Computed values

Formula & Symmetry & Functional & Remark & Result \\
\hline
Li$_4$Mn(BO$_3$)$_2$ & #58 & r²SCAN+U & - & calculated smallest direct band-gap energy E$_g$,dir 3.92 eV \\
Cs$_3$Tl$_3$SrI$_8$ & #166 & r²SCAN+rVV10 & - & calculated smallest direct band-gap energy E$_g$,dir 3.81 eV; bandgap calculated with spin–orbit coupling (SOC) 3.26 eV \\
TlSrMnCl$_5$ & #15 & hybrid DFT (HSE06) & - & calculated smallest direct band-gap energy E$_g$,dir 5.42 eV; bandgap calculated with spin–orbit coupling (SOC) 5.07 eV \\
NaMg$_3$(HPO$_4$)$_2$(PO$_4$) & #15 & hybrid DFT (HSE06) & - & calculated smallest direct band-gap energy E$_g$,dir 7.43 eV; bandgap calculated with spin–orbit coupling (SOC) 7.43 eV \\
YCr$_6$S$_8$ & #148 & hybrid DFT (HSE06) & - & calculated smallest direct band-gap energy E$_g$,dir 0.19 eV \\
TiV3O8 & P1 & hybrid DFT (HSE06) & - & calculated smallest direct band-gap energy E$_g$,dir 2.37 eV \\
Sr3GaRhO6 & R-3c & GW (G0W0@r²SCAN) & - & calculated smallest direct band-gap energy E$_g$,dir 3.93 eV; renormalisation factor Z at the valence-band maximum 0.76; quasiparticle weight at the conduction band minimum 0.83; bandgap calculated with spin–orbit coupling (SOC) 3.86 eV; calculated spin-orbit-corrected direct band-gap energy 3.90 eV \\
Pt3Rb2Se6U & Fmmm & r²SCAN+rVV10 & - & calculated smallest direct band-gap energy E$_g$,dir 0.53 eV; bandgap calculated with spin–orbit coupling (SOC) 0.37 eV \\
La3LuBeS7 & P63 & hybrid DFT (HSE06) & - & calculated smallest direct band-gap energy E$_g$,dir 2.40 eV; bandgap calculated with spin–orbit coupling (SOC) 2.29 eV \\
TlU(PO$_4$)$_2$ & #164 & hybrid DFT (HSE06) & - & calculated smallest direct band-gap energy E$_g$,dir 3.87 eV \\
Na$_2$AgPaSe$_4$ & #10 & r²SCAN+rVV10 & - & calculated smallest direct band-gap energy E$_g$,dir 0.56 eV; bandgap calculated with spin–orbit coupling (SOC) 0.38 eV \\
CaCd$_2$O$_3$ & #164 & hybrid DFT (HSE06) & - & calculated smallest direct band-gap energy E$_g$,dir 2.33 eV; bandgap calculated with spin–orbit coupling (SOC) 2.32 eV \\
C3H10N2O2 & Pna21 & hybrid DFT (HSE06) & - & calculated smallest direct band-gap energy E$_g$,dir 6.31 eV; bandgap calculated with spin–orbit coupling (SOC) 6.31 eV \\
C$_{15}$H$_{11}$AsOS$_2$ & #9 & hybrid DFT (HSE06) & - & calculated smallest direct band-gap energy E$_g$,dir 3.33 eV; bandgap calculated with spin–orbit coupling (SOC) 3.28 eV \\
K$_2$SmMoO$_4$(PO$_4$) & #73 & hybrid DFT (HSE06) & 4f levels left out & calculated smallest direct band-gap energy E$_g$,dir 5.56 eV \\
Na$_3$Sc$_2$PuTe$_6$ & #12 & r²SCAN+rVV10 & - & calculated smallest direct band-gap energy E$_g$,dir 0.86 eV; bandgap calculated with spin–orbit coupling (SOC) 0.64 eV \\